DFT results

triclinic Th2BrCl7 [P1]; r²SCAN+rVV10; volume 27.0 Å³ per atom
elpasolite Cs2KCoF6; r²SCAN+U; calculated band gap 2.45 eV
rhombohedral LiBe3F7 [R3]; GGA-PBE; volume 10.3 Å³ per atom
VTcCl6 [P-1]; r²SCAN+U+rVV10; density 3.26 g/cm³
LiMn5Sn2 [P4/mmm]; r2SCAN meta-GGA; volume 16.9 Å³ per atom
orthorhombic AlHTe [Immm]; r2SCAN meta-GGA; density 2.73 g/cm³; cohesive energy 2.94 eV/atom
tetragonal Sr2Mn2ZnP2O2 [I4/mmm]; r2SCAN meta-GGA; largest atomic moment 3.72 μB; magnetisation 0.00 T; lead of parallel spins over the best other order -566 meV per magnetic atom
rhombohedral Cs4BaU3O12 [R-3m]; r2SCAN meta-GGA; energy of formation -2.95 eV per atom
orthorhombic SrCaSi [Pnma]; r2SCAN meta-GGA; energy of formation -0.55 eV per atom
CuZn2GaS4 [I-42m]; r2SCAN meta-GGA; density 4.27 g/cm³; energy above competing phases 3 meV/atom; cohesive energy 3.53 eV/atom
tetragonal Ba2LaTaO6 [I4/m]; r2SCAN meta-GGA; energy of formation -3.38 eV per atom
LaYIr2Sn [P42/mnm], no spin; r2SCAN meta-GGA; volume 22.6 Å³ per atom
cubic LuHfNi4 [F-43m]; r2SCAN meta-GGA; net moment 0.00 μB per atom
orthorhombic HfNi3Au2 [Pmn2_1]; r2SCAN meta-GGA; volume 14.2 Å³ per atom
tetragonal CoFe2F6 [P4_2/mnm]; r²SCAN+U; calculated least direct gap 2.66 eV
monoclinic B9O [C2/m]; HSE06 hybrid DFT; calculated band gap 3.24 eV
monoclinic NaInS2 [P2]; r2SCAN meta-GGA; density 4.02 g/cm³; energy above competing phases 41 meV/atom; cohesive energy 3.41 eV/atom
Ba3Fe2O7 [P3m1]; r²SCAN+U; density 5.16 g/cm³; energy above competing phases 117 meV/atom
monoclinic AlMoO4 [C2/m]; r2SCAN meta-GGA; density 5.26 g/cm³; energy above competing phases 0 meV/atom; cohesive energy 6.04 eV/atom
trigonal Ca4AlAsS4 [P3m1]; HSE06 hybrid DFT; calculated band gap 2.57 eV
AgSO4 [C2/c]; r2SCAN meta-GGA; density 4.02 g/cm³; energy above competing phases -18 meV/atom; cohesive energy 3.88 eV/atom
CePd2In [P63/mmc]; GGA-PBE; energy of formation -0.71 eV per atom
Li3FeF6 [P-31c]; r²SCAN+U; lead of parallel spins over the best other order -1 meV per magnetic atom
PdPt2S6 [P-31m]; HSE06+D3; density 7.65 g/cm³; energy above competing phases 64 meV/atom
cubic ScCrTcRu [F-43m], spin-restricted; r2SCAN meta-GGA; density 8.59 g/cm³; cohesive energy 5.07 eV/atom; states at Fermi level 0.458 per eV per atom
GdRhO3 [Cmcm]; r2SCAN meta-GGA; volume 11.4 Å³ per atom
hexagonal YPtAs [P6_3mc]; r2SCAN meta-GGA; volume 20.3 Å³ per atom
orthorhombic CsBePO4 [Pnma]; r2SCAN meta-GGA; energy of formation -2.69 eV per atom
rhombohedral KTa(BO3)2 [R-3m]; r2SCAN meta-GGA; net moment 0.00 μB per atom
RbMn2Cl2F5 [I4/mmm]; r2SCAN meta-GGA; density 3.40 g/cm³; energy above competing phases 124 meV/atom; cohesive energy 3.85 eV/atom; states at Fermi level 0.18 per eV per atom
monoclinic Lu2AgCuSe4 [P2/m]; r²SCAN+rVV10; energy of formation -1.34 eV per atom
Rb2Co2O5 [Fdd2]; r²SCAN+U; volume 17.8 Å³ per atom